First-principles data

* alpha-Al2O3 [R-3c], Li on Al's site, in its lowest form at each charge: DD-r2SCAN (remark: not checked against measurements) algebraically smallest eigenvalue of Pij, the elastic dipole tensor, in the 0 charge state (positive if the crystal expands) -3.0 eV, intermediate eigenvalue of the elastic dipole tensor in charge state 0 (positive for lattice expansion) 7.5 eV, highest principal component of the elastic dipole tensor, P_max (charge state 0, positive for expansion of the host) 14.2 eV
* 4H-SiC [#186], Ge(i) center, lowest-energy state along the hop path: DD-r2SCAN (remark: a rival form or path lies close; not checked against measurements) lowest principal value of the defect elastic dipole, q = +2, Fermi energy at the valence-band maximum (expansion positive) 19.8 eV, median eigenvalue of Pij for q = +2 and EF = Ev (positive = lattice expansion) 20.0 eV, P_max(q = +2, EF = E_VBM), largest eigenvalue of the elastic dipole tensor (positive = expansion) 22.7 eV
* monoclinic ZrO2 [#14], Na(i) center, lowest-energy state along the hop path: hybrid DFT (HSE06) (remark: a rival form or path lies close; not checked against measurements) lowest principal value of the defect elastic dipole, q = +1, Fermi energy at the valence-band maximum (expansion positive) 3.3 eV, median eigenvalue of Pij for q = +1 and EF = Ev (positive = lattice expansion) 11.0 eV, P_max(q = +1, EF = E_VBM), largest eigenvalue of the elastic dipole tensor (positive = expansion) 14.3 eV
* monoclinic HfO2 [#14], Mo(i) center, most stable geometry for each charge state: hybrid DFT (HSE06) (remark: the spin is unsure; not checked against measurements) algebraically smallest eigenvalue of Pij, the elastic dipole tensor, in the 0 charge state (positive if the crystal expands) 11.6 eV, intermediate eigenvalue of the elastic dipole tensor in charge state 0 (positive for lattice expansion) 16.0 eV, highest principal component of the elastic dipole tensor, P_max (charge state 0, positive for expansion of the host) 24.7 eV
* HfZrO4 [Pc], Rh on Hf's site, an ordered alloy, in its lowest form at each charge: DFT (r2SCAN) (remark: not checked against measurements) lowest principal value of the defect elastic dipole, q = -1, Fermi energy at the valence-band maximum (expansion positive) -1.4 eV, median eigenvalue of Pij for q = -1 and EF = Ev (positive = lattice expansion) 0.4 eV, P_max(q = -1, EF = E_VBM), largest eigenvalue of the elastic dipole tensor (positive = expansion) 6.6 eV
* bixbyite In2O3, Cu(i) center, lowest-energy state along the hop path: DFT (r2SCAN) (remark: not checked against measurements) lowest principal value of the defect elastic dipole, q = +1, Fermi energy at the valence-band maximum (expansion positive) 7.6 eV, median eigenvalue of Pij for q = +1 and EF = Ev (positive = lattice expansion) 14.3 eV, P_max(q = +1, EF = E_VBM), largest eigenvalue of the elastic dipole tensor (positive = expansion) 14.9 eV
* GaN, F(i)–H(i) center, most stable geometry for each charge state: hybrid DFT (HSE06) (remark: not checked against measurements) algebraically smallest eigenvalue of Pij, the elastic dipole tensor, in the 0 charge state (positive if the crystal expands) 10.9 eV, intermediate eigenvalue of the elastic dipole tensor in charge state 0 (positive for lattice expansion) 11.7 eV, highest principal component of the elastic dipole tensor, P_max (charge state 0, positive for expansion of the host) 24.5 eV
* AlN, Au(Al) center, most stable geometry for each charge state: hybrid DFT (HSE06) (remark: not checked against measurements) lowest principal value of the defect elastic dipole, q = -2, Fermi energy at the valence-band maximum (expansion positive) 4.7 eV, median eigenvalue of Pij for q = -2 and EF = Ev (positive = lattice expansion) 21.9 eV, P_max(q = -2, EF = E_VBM), largest eigenvalue of the elastic dipole tensor (positive = expansion) 21.9 eV
* Si, As(Si)–Zn(Si) center, most stable geometry for each charge state: hybrid DFT (HSE06) lowest principal value of the defect elastic dipole, q = -1, Fermi energy at the valence-band maximum (expansion positive) 2.4 eV, median eigenvalue of Pij for q = -1 and EF = Ev (positive = lattice expansion) 2.7 eV, P_max(q = -1, EF = E_VBM), largest eigenvalue of the elastic dipole tensor (positive = expansion) 2.7 eV
* β-Si3N4, Sb(Si) center, most stable geometry for each charge state: hybrid DFT (HSE06) (remark: not checked against measurements) lowest principal value of the defect elastic dipole, q = -1, Fermi energy at the valence-band maximum (expansion positive) 6.1 eV, median eigenvalue of Pij for q = -1 and EF = Ev (positive = lattice expansion) 7.1 eV, P_max(q = -1, EF = E_VBM), largest eigenvalue of the elastic dipole tensor (positive = expansion) 28.4 eV
* alpha-quartz SiO2 [P3221], Hf on Si's site, in its lowest form at each charge: hybrid DFT (HSE06) (remark: not checked against measurements) algebraically smallest eigenvalue of Pij, the elastic dipole tensor, in the 0 charge state (positive if the crystal expands) -0.2 eV, intermediate eigenvalue of the elastic dipole tensor in charge state 0 (positive for lattice expansion) 4.6 eV, highest principal component of the elastic dipole tensor, P_max (charge state 0, positive for expansion of the host) 9.6 eV
* cubic Y2O3 [Ia-3], interstitial Li, in the lowest form on its migration path: DFT (PBEsol) (remark: not checked against measurements) lowest principal value of the defect elastic dipole, q = +1, Fermi energy at the valence-band maximum (expansion positive) 2.2 eV, median eigenvalue of Pij for q = +1 and EF = Ev (positive = lattice expansion) 3.2 eV, P_max(q = +1, EF = E_VBM), largest eigenvalue of the elastic dipole tensor (positive = expansion) 5.1 eV